Computed values

Ga_Si at the 60° perfect dislocation in Si (elemental silicon) (space group Fd3̄m) (Burgers vector 1/2⟨110⟩, line along ⟨110⟩, glide plane (111), core structure: glide set, with a 5/7 ring and its core atoms paired along the line, one defect per 15.4 Å of line) was studied in r2SCAN meta-GGA, where its distance from Ga to its nearest atom (in the bulk, charge -1) equals 2.38 Å and its Löwdin charge of Ga (in the bulk, charge -1) equals -0.26 e.